Within r2SCAN+rVV10, a neutral Ni vacancy (V(Ni)) in cubic Ca3 Ni4 Sn4 in I-43m (33-site supercell, all Δμ = 0 relative to the elemental phases) is found to have a formation energy of 0.87 eV.
Within LDA, a neutral Sc interstitial (Sc(i)) in rhombohedral Mg2 O6 Sb1 Sc1 in R3 (40-site supercell, all Δμ = 0 relative to the elemental phases) (remark: doubtful: it includes the strain energy of another functional's geometry) is found to have a formation energy of -1.27 eV.
Neutral antisite Cu on the Ag sublattice (Cu(Ag)) in tetragonal Ag1 Cu5 Ni1 in I4mm (35-site supercell, all Δμ = 0 relative to the elemental phases) was studied in PET-MAD-S 1.6 (machine-learned potential), where its formation energy equals -0.25 eV.
A neutral Au-on-Si antisite (3-fold site) in Y3Au4Si4 in Immm (33-atom cell, from the pure elements) was studied in BEEF-vdW (remark: doubtful: it includes the strain energy of another functional's geometry), where its formation energy equals 0.98 eV.
Within BLYP, a neutral Co interstitial in PbCo2F6 in P-31m (27-atom cell, from the pure elements) (remark: doubtful: it includes the strain energy of another functional's geometry) is found to have a formation energy of 2.51 eV.
A neutral In vacancy (V(In)) in orthorhombic Al1 Cu2 In1 O4 in Pmma (32-site supercell, all Δμ = 0 relative to the elemental phases) was studied in mBEEF (remark: doubtful: it includes the strain energy of another functional's geometry), where its formation energy equals 5.26 eV.
A neutral Se-on-S antisite (next to 1 Hf and 2 Pt) in HfPt3S2Se6 in Cm (24-atom cell, from the pure elements) was studied in r2SCAN+D3(BJ), where its formation energy equals 0.26 eV.
A neutral Ru vacancy (site 3 of 4) in TaRu2RhAl2 in P4mm (48-atom cell, from the pure elements) was studied in r2SCAN+SOC (remark: doubtful: it includes the strain energy of another functional's geometry), where its formation energy equals 1.70 eV.
Within PBEsol, a neutral Ca vacancy (next to 12 Al, 3 Ca and 1 Y) in Ca3YAl8 in P3m1 (36-atom cell, from the pure elements) is found to have a formation energy of 2.03 eV.
Within PET-OMat-S (machine-learned potential), a neutral P vacancy (V(P)) (6-fold site) in monoclinic tungsten diphosphide in C2/m (supercell size: 36 atoms, chemical potential limit: W-rich) is found to have a formation energy of 1.37 eV.
A neutral P vacancy (V(P)) in trigonal Cd2 Cs1 K1 P2 in P-3m1 (24-site supercell, all Δμ = 0 relative to the elemental phases) was studied in MACE-MPA-0 (machine-learned potential), where its formation energy equals 2.02 eV.
Within r2SCAN, neutral antisite Rh on the Pt sublattice (Rh(Pt)) in orthorhombic Mg5 Pt1 Rh2 in Pbam (32-site supercell, all Δμ = 0 relative to the elemental phases) is found to have a formation energy of 0.79 eV.
Neutral antisite Cu on the Pd sublattice (Cu(Pd)) (site 3 of 3) in monoclinic Ca1 Cu6 Pd6 in C2/m (26-site supercell, all Δμ = 0 relative to the elemental phases) was studied in PBEsol, where its formation energy equals 0.42 eV.
A neutral Hf-on-Zn antisite in ScHfRhZn in F-43m (32-atom cell, from the pure elements) was studied in PET-OMAD-S (machine-learned potential), where its formation energy equals 1.63 eV.
A neutral Zr vacancy (V(Zr)) in monoclinic Se3 Tl2 Zr1 in P21/m (24-site supercell, all Δμ = 0 relative to the elemental phases) was studied in PBEsol, where its formation energy equals 6.14 eV.
Within r2SCAN, a neutral W vacancy (site 1 of 4) in TaW4MoN6 in P3m1 (48-atom cell, from the pure elements) is found to have a formation energy of 0.67 eV.